Computed values

bare α-Al2O3(0001), surface Al atom (bonded to 3 O, and to O of the adsorbate; 0.3 Å above the adsorbate-free surface's top heavy atom) beside intact adsorbed MoOCl4, coverage 0.73 per nm²; r2SCAN+rVV10 (remark: partly dissociated, with a bond stretched by over 18%; a bond of the surface opens); shortest Al–O bond 1.71 Å; longest Al–O bond 1.72 Å; Al–O bond length to the adsorbate 1.93 Å